DFT results

crystal  symmetry  system  functional  remark  result
(001) C3Ta2Ti2 surface  No. 12  5.2 Å film  r²SCAN  -  density of states within about 0.2 eV of the Fermi level 0.668 states/eV per atom
Zr8Bi  I4/mmm  (001) surface, 4.2 Å film  PBEsol  doubtful  density of states within about 0.2 eV of the Fermi level 1.040 states/eV per atom
(110) CNTa2 surface  No. 36  12.4 Å film  r²SCAN  -  density of states within about 0.2 eV of the Fermi level 0.432 states/eV per atom
Ni4ZnAl  C2/m  (100) surface, 15.3 Å film  PBEsol  -  density of states within about 0.2 eV of the Fermi level 0.940 states/eV per atom
(010) Al5Fe6Mn surface  No. 65  18.0 Å film  BLYP  -  density of states within about 0.2 eV of the Fermi level 1.080 states/eV per atom; spin polarisation near the Fermi level -26.89 %; largest spin moment on one atom 1.890 μB
Ti2ZnN  Cmcm  (001) surface, 4.1 Å film  rVV10  -  density of states within about 0.2 eV of the Fermi level 0.808 states/eV per atom
(100) IrNiTaZn surface  No. 119  3.9 Å film  r²SCAN  -  density of states within about 0.2 eV of the Fermi level 0.428 states/eV per atom
Al2Pt3ZnZr3  -  film, in (010) orientation,, about 12 Å thick ({10-10} on the underlying hexagonal axes), with Ni for the outermost Pt  HSE06  -  density of states within about 0.2 eV of the Fermi level 0.486 states/eV per atom
(100) Ga2YZn2 surface  No. 129  6.1 Å film  HSE06  doubtful: the cells may differ in a second way, such as a distortion that only some of them made, so their differences needn't come from the stated change  density of states within about 0.2 eV of the Fermi level 0.248 states/eV per atom
HfRuNiSi2  I-4m2  -  PBEsol  -  density of states within about 0.2 eV of the Fermi level 0.454 states/eV per atom; shear modulus (Hill average) 95.17 GPa; Young's modulus (Hill average) 246.9 GPa; elastic constant C11 295.1 GPa; elastic constant C12 155.8 GPa; elastic constant C13 143.9 GPa
Mo4Ta5  No. 139  -  PBEsol  -  density of states within about 0.2 eV of the Fermi level 0.696 states/eV per atom
(010) Al5CoCu2Rh2 surface  No. 38  6.3 Å film  PBEsol  -  density of states within about 0.2 eV of the Fermi level 0.431 states/eV per atom; largest spin moment on one atom 0.000 μB; spin polarisation near the Fermi level 1.10 %